Simulation summary

Within r²SCAN, a neutral Pd vacancy (V_Pd) (site 4 of 4) in MgPd9Cu2 (space group P4/mmm, #123) (cell size N_atoms = 48) is found to have an electronic DOS in a window of about ±0.4 eV centered on the Fermi energy of 0.848 states/eV per atom. A neutral Ge vacancy (site 1 of 7) in Ge7Si2C3 (space group Cm) (36-atom cell) was studied in GAM, where its electronic DOS in a window of about ±0.4 eV centered on the Fermi energy equals 0.092 states/eV per atom. Within optPBE-vdW, Pd on the Ir site (Pd_Ir) in Y3Ir2RhZn3 (space group P-62m, #189) (x_Pd = 8.33%) is found to have an electronic DOS in a window of about ±0.4 eV centered on the Fermi energy of 0.503 states/eV per atom. Zr2Ti3RuN6 (space group C2/m) was studied in HSE06, where its electronic DOS in a window of about ±0.4 eV centered on the Fermi energy equals 0.342 states/eV per atom. A neutral Ta vacancy (V_Ta) in HfTaFe4 (space group F-43m, #216) (cell size N_atoms = 24) was studied in LDA, where its electronic DOS in a window of about ±0.4 eV centered on the Fermi energy equals 1.034 states/eV per atom, its degree of spin polarisation around EF equals -6.99 % and its maximum local spin moment equals 1.795 μB. Within r²SCAN+D3(BJ), Ga on the Ta site (Ga_Ta) (site 1 of 3) in 4H(a)-TaSe2 (x_Ga = 6.25%) is found to have an electronic DOS in a window of about ±0.4 eV centered on the Fermi energy of 0.561 states/eV per atom. Within HSE06, a neutral Mg antisite on the Rh site (Mg_Rh) in CaMg8Rh4 (space group C2/m, #12) (cell size N_atoms = 26) is found to have an electronic DOS in a window of about ±0.4 eV centered on the Fermi energy of 0.334 states/eV per atom. A neutral O interstitial in LaCoGeN (space group P4/nmm) (32-atom cell) was studied in PBEsol, where its electronic DOS in a window of about ±0.4 eV centered on the Fermi energy equals 0.423 states/eV per atom.